Simulation summary

Within HSE06+D3(BJ), TaCl3Br (Immm) is found to have a calculated largest spacing between adjacent energy levels near the Fermi level of 2.159 eV and a calculated energy gap between occupied and unoccupied states of 2.159 eV.
Hg_Au in CaYAuSeTe2 (Cmcm) (1 in 6) was studied in HSE06, where its calculated largest spacing between adjacent energy levels near the Fermi level equals 0.975 eV and its calculated energy gap between occupied and unoccupied states equals 0.000 eV.
Within r2SCAN50, Hf_Ta in Mn2Ta2O7 (C2/m) (1 in 6) (remark: not the ground state) is found to have a calculated largest spacing between adjacent energy levels near the Fermi level of 3.664 eV, a calculated energy gap between occupied and unoccupied states of 2.318 eV, a net spin magnetisation per cell of 29 Bohr magnetons and a largest on-site spin moment of 4.481 Bohr magnetons.
Within HSE06, Ga substituting for Zn (site 1 of 3) in Mg2Zn5O7 (C2/m) (1 in 15) is found to have a calculated largest spacing between adjacent energy levels near the Fermi level of 2.999 eV and a calculated energy gap between occupied and unoccupied states of 0.000 eV.